At the HISS level, neutral antisite Sc on the Hf sublattice in HfN2Sc [P63/mmc] (periodic cell with 32 atoms) shows a mean density of states in a window of roughly ±0.4 eV centred on E_F of 0.213 states/eV per atom.

At the DFT (LDA) level, the (11-20) surface of LaPdAuAg [R3m] (11.5 Å film) (remark: doubtful: it includes the strain energy of another functional's geometry) shows a surface energy σ of 1.23 J/m^2.

At the DFT-PBEsol level, ordered Ge0.5Sn0.5O2 [I41md] shows a cell volume per atom of 10.8 Å³/atom.

According to DFT (r2SCAN), Co2Ni3Pd2 (100) [Imm2] (thickness t = 6.4 Å) has a surface energy σ of 2.08 J/m^2.

According to hybrid DFT (HSE06), the neutral Ar interstitial in CoLaZn [P31m] (vs. pure elements, 27 atoms/cell) (remark: doubtful: it includes the strain energy of another functional's geometry) has a defect formation enthalpy ΔH_f of 3.87 eV.

At the PBEsol+SOC level, LaMnRuP2 [I-4m2] shows a calculated bandgap of 0.00 eV.

According to DFT (r2SCAN), a Ge atom occupying a Si lattice site (next to 4 Mo, 3 Si and 3 Ti) in Mo2Si5Ti4 [C2/c] (1 out of 20) has a mean density of states in a window of roughly ±0.4 eV centred on E_F of 0.455 states/eV per atom.

At the MS1 level, an ultrathin sheet of MnNi2S6 [C2/m] (1 ML) shows an electron affinity of 5.32 eV.

According to DFT-PBEsol, Zn substituting for Ga (9-fold site) in YPd6Ga4 [P-6m2] (1 in 12) has a mean density of states in a window of roughly ±0.4 eV centred on E_F of 0.403 states/eV per atom.

According to DFT-PBEsol, F3InMn [C2/m] (remark: not the ground state; doubtful: it relaxed to a cell whose proportions differ from the given one's by over 8%) has a formation energy from the elements of -1.95 eV per atom.

According to DFT (r2SCAN), GeSi2 [Pmna] has a calculated minimum vertical band gap of 0.651 eV.

According to BLYP, Mg substituting for Ti in TiWMn4 [F-43m] (1 in 4) (remark: doubtful: it includes the strain energy of another functional's geometry) has a substitution energy E_sub of 1.02 eV.

According to DFT (r2SCAN), the neutral Ca vacancy (site 2 of 3) in AuCa5Pd4 [P4/mmm] (periodic cell with 40 atoms) has an average displacement of first-nearest-neighbor atoms away from the defect site of 0.239 Å and a max. displacement of host atoms of 1.190 Å.

At the hybrid DFT (HSE06) level, CuSScSe (100) [C2/m] (thickness t = 6.2 Å) shows an electron affinity of 3.49 eV.

According to DFT (LDA), magnesium cyanamide (010) [Pnma] (thickness t = 6.5 Å) (remark: doubtful: it includes the strain energy of another functional's geometry) has a surface energy σ of 0.91 J/m^2.

At the hybrid DFT (HSE06) level, Fe2NiGa [I4/mmm] (remark: doubtful: it includes the strain energy of another functional's geometry) shows a formation energy from the elements of -0.16 eV per atom.

According to DFT-PBEsol, neutral antisite Al on the As sublattice (site 5 of 7) in Al2As7Ga4In [R3m] (periodic cell with 42 atoms) (remark: doubtful: the moment doesn't fit the electron count, so bands are partly filled on this k-mesh) has a net spin magnetic moment per cell of 0.990 Bohr magnetons and a maximum local spin moment of 0.114 Bohr magnetons.

According to DFT (r2SCAN), NbNi2Zn3 (110) [P4/mmm] (thickness t = 8.1 Å) has a mean distance to the closest neighbouring atom of 2.483 Å, a geometric slab thickness excluding atomic radii of 6.335 Å and a shortest interatomic distance d_min of 2.405 Å.

At the PBE0 level, ordered K0.5Li0.5AgI2 [I222] shows an E_onset (α = 10 μm⁻¹) of 4.593 eV, an optical reflectance for 589 nm light of 10.68 %, a real part of the complex refractive index at 589 nm of 1.971, an optical constant k at λ = 589 nm of 0.000, a real part of the complex refractive index at 193 nm of 2.252 and an optical constant k at λ = 193 nm of 0.645.

According to r2SCAN+D3(BJ), InBi2Se4 [R-3m] has an a-axis length of 4.149 Å, a lattice constant c of 38.97 Å, a D_calc of 7.276 g cm⁻³, a mean distance to the closest neighbouring atom of 2.866 Å and an average layer-to-layer distance of 12.99 Å.

At the hybrid DFT (HSE06) level, GdKNaO5Ta (100) [P4/nmm] (thickness t = 8.5 Å) shows a calculated bandgap of 4.03 eV.

At the PBEsol+D3 level, ordered Cs2Ba0.5Sr0.5CdAs2 [I-42m] shows a cell volume per atom of 34.6 Å³/atom.

According to DFT (r2SCAN), a S atom occupying a Se lattice site (site 1 of 2) in Se3Y4Zn [I4/mmm] (1 out of 12) has a substitution energy E_sub of -0.40 eV.

According to r2SCAN+D3(BJ)-ATM, P substituting for S in RbSO4F [P-1] (16.7% P) has a net spin magnetic moment per cell of 1 Bohr magnetons and a maximum local spin moment of 0.362 Bohr magnetons.

According to mBEEF, the (110) surface of Hf3Pd5 [P4/mmm] (9.6 Å film) (remark: doubtful: it includes the strain energy of another functional's geometry) has a surface energy σ of 1.50 J/m^2.

At the hybrid DFT (HSE06) level, MnV4W3 (110) [P4/mmm] (thickness t = 4.2 Å) shows a mean density of states in a window of roughly ±0.2 eV centred on E_F of 0.958 states/eV per atom.

According to DFT (r2SCAN), CrSi2-type tantalum digermanide (0001) (thickness t = 11.2 Å) has a mean density of states in a window of roughly ±0.2 eV centred on E_F of 0.605 states/eV per atom.

According to hybrid DFT (HSE06), SrYF5 [C2/m] has an a-axis length of 4.295 Å, a b of 7.220 Å, a lattice constant c of 8.985 Å, a D_calc of 3.236 g cm⁻³, a mean distance to the closest neighbouring atom of 2.187 Å and a mean interatomic distance between strontium and its 6 nearest neighbouring atoms of 2.499 Å.

According to PET-OMAD-S+D3(BJ) (machine-learned potential), a Se atom occupying a S lattice site in zincblende cadmium sulfide (1 out of 16) has a substitution energy E_sub of 0.39 eV.

According to DFT (r2SCAN), the neutral Au vacancy in AuPt [P4/nmm] (Au-rich environment, 36 atoms per supercell) has a defect formation enthalpy ΔH_f of 0.72 eV.

According to DFT (r2SCAN), a Zn atom occupying an Al lattice site (site 1 of 3) in Al5W [P6322] (1 out of 40) has an a-axis length of 4.868 Å, a lattice constant c of 8.832 Å, a mean dopant-site bond length (CN = 12) of 2.773 Å and a volume change per atom of -0.043 %.

At the AM05 level, magnesium selenide [Cm] shows an average electron effective mass of 0.20 m_0.